Calculated properties

BeZn3TeS3 in Imm2, Cm order with 42% unlike pairs
functional: DFT (r2SCAN)
hole effective mass (harmonic mean over directions): 0.356 m_0
median optical excitation energy: 6.306 eV
energy difference ΔE with respect to the R3m ordered configuration: 10.04 meV atom⁻¹

Ba2TlO3F in P4/nmm, on the lattice of Ba2InO3F
functional: DFT (PBEsol)
hole effective mass (harmonic mean over directions): 0.842 m_0

monoclinic Ga2Al4P5As in Cm, under biaxial strain of +3% in the (001) plane, other dimensions fixed
functional: DFT (r2SCAN)
hole effective mass (harmonic mean over directions): 0.310 m_0
strain energy per atom: 22.60 meV atom⁻¹
average in-plane stress (tensile positive): 5.512 GPa

cubic MgBe3Se4 in P-43m, (001) in-plane biaxial strain of +1.5%
functional: DFT (r2SCAN)
hole effective mass (harmonic mean over directions): 0.500 m_0
strain energy per atom: 2.814 meV atom⁻¹
average in-plane stress (tensile positive): 1.551 GPa

cubic LiLuNiPb in F-43m, under biaxial strain of +1.5% in the (001) plane, other dimensions fixed
functional: DFT (PBEsol)
remark: doubtful: the gap is so narrow that the bands may be inverted
hole effective mass (harmonic mean over directions): 0.229 m_0

β-gallium monosulfide in P6_3/mmc, -0.75% strain applied along the [11-20] axis
functional: rev-vdW-DF2
hole effective mass (harmonic mean over directions): 0.384 m_0
strain energy per atom: 0.458 meV atom⁻¹
uniaxial tensile stress (negative in compression): -0.796 GPa

orthorhombic carbon diselenide in Cmce
functional: r²SCAN+D3(BJ)
hole effective mass (harmonic mean over directions): 0.777 m_0

orthorhombic GaSCl in Amm2, (001) in-plane biaxial strain of +1.5%
functional: DFT-LDA
hole effective mass (harmonic mean over directions): 2.334 m_0

tetragonal CaAgTeF in P4/nmm, uniaxial ε_[001] = +1%, ε_⊥ = 0
functional: AM05
remark: doubtful
hole effective mass (harmonic mean over directions): 0.412 m_0

rhombohedral RbK4CuAs2 in R-3m
functional: rSCAN
remark: doubtful
hole effective mass (harmonic mean over directions): 1.119 m_0

tetragonal Mn2SnSe4 in I-42m
functional: DFT (r2SCAN)
remark: doubtful
hole effective mass (harmonic mean over directions): 1.227 m_0

hexagonal TlPbGeO3F in P-6m2
functional: DFT (PBEsol)
hole effective mass (harmonic mean over directions): 1.114 m_0

tetragonal K5AgO2Se in P4/mmm, +1% strain applied along the [001] axis
functional: DFT-LDA
remark: doubtful
hole effective mass (harmonic mean over directions): 2.146 m_0

monoclinic InGaAl2BP5 in Cm
functional: mBJ
hole effective mass (harmonic mean over directions): 0.476 m_0

rhombohedral Pb4CdS2Se3 in R-3m
functional: DFT (r2SCAN)
hole effective mass (harmonic mean over directions): 0.227 m_0
isotropic shear modulus μ (Hill approximation): 24.15 GPa
VRH-averaged elastic modulus E: 63.53 GPa
c11: 85.82 GPa
c12: 43.16 GPa

Li3CuI4 in Amm2
functional: vdW-DF3-opt1
hole effective mass (harmonic mean over directions): 1.030 m_0

Cs2BiSbO4 in C2
functional: DFT (r2SCAN)
hole effective mass (harmonic mean over directions): 3.770 m_0

monoclinic C8H12 in C2/c, pressure: 6 GPa
functional: r²SCAN+D3(BJ)
hole effective mass (harmonic mean over directions): 4.113 m_0

TiSeHBr in R3m
functional: r²SCAN+D3(BJ)
hole effective mass (harmonic mean over directions): 0.952 m_0
isotropic shear modulus μ (Hill approximation): 26.65 GPa
VRH-averaged elastic modulus E: 66.93 GPa
c11: 163.1 GPa
c12: 49.04 GPa

triclinic C5H9NO6S in P-1
functional: rVV10
remark: doubtful
hole effective mass (harmonic mean over directions): 5.013 m_0

orthorhombic In2Al3As3Sb2 in Imm2
functional: DFT (r2SCAN)
hole effective mass (harmonic mean over directions): 0.172 m_0

hexagonal RbKLiSb in P-6m2
functional: DFT (PBEsol)
hole effective mass (harmonic mean over directions): 0.670 m_0

monoclinic Ga2SnGeO7 in Cm, lattice fixed to that of In2SnGeO7
functional: DFT (r2SCAN)
remark: doubtful
hole effective mass (harmonic mean over directions): 1.875 m_0

MgZnMo2N4 in P-3m1
functional: DFT (r2SCAN)
hole effective mass (harmonic mean over directions): 0.653 m_0